Calculated properties

## (Zn, Si)-codoped w-GaN with Zn on 16.7% and Si on 16.7% of cation sites, (0001) film, εxx = εyy = -2%, single SQS cell (Ga32Zn8Si8N48)
PBEsol results
remark: not checked against measurements
kt^2: 0.6 %

## (Li, Si)-codoped w-AlN with Li on 12.5% and Si on 25% of cation sites, cell and ions relaxed to zero stress, single Al30Si12Li6N48 SQS cell
PBEsol results
remark: the same calculation in r2SCAN+rVV10 missed its lab check
kt^2: 8.7 %

## wurtzite Al0.75Sc0.25N co-doped with Mg on 2.08% of cation sites and O on 2.08% of anion sites, cell and ions relaxed to zero stress, single Al35Sc12MgN47O SQS cell
r2SCAN results
remark: the same calculation in r2SCAN+rVV10 missed its lab check
kt^2: 16.0 %

## wurtzite GaN with Ca on 12.5% of the cation sites and compensating vacancies on 4.17% of the N sites, cell and ions relaxed to zero stress, single Ga42Ca6N46 SQS cell
r2SCAN results
remark: not checked against measurements; the gap is narrow, which makes responses unsure
kt^2: 5.5 %

## Zr-substituted wurtzite Al0.75Sc0.25N (cation-site fraction 6.25%) with compensating cation vacancies (cation-site fraction 2.08%), (0001) film, εxx = εyy = +2%, single SQS cell (Al32Sc12Zr3N48)
r2SCAN results
remark: the same calculation in r2SCAN+rVV10 missed its lab check; functionals disagree widely
kt^2: 27.3 %

## Nd-doped wurtzite AlN with Nd on 8.33% of cation sites, cell and ions relaxed to zero stress, single Al44Nd4N48 SQS cell
PBEsol results
remark: the same calculation in r2SCAN+rVV10 missed its lab check
kt^2: 7.9 %

## (Mg, Si)-codoped w-AlN with Mg on 16.7% and Si on 16.7% of cation sites, (0001) film, εxx = εyy = +3%, single SQS cell (Al32Mg8Si8N48)
PBEsol results
remark: the same calculation in r2SCAN+rVV10 missed its lab check
kt^2: 17.5 %

## wurtzite AlN with Nd on 16.7% of the cation sites, stress-free, one quasi-random Al40Nd8N48 cell
r2SCAN results
remark: the same calculation in r2SCAN+rVV10 missed its lab check
kt^2: 4.6 %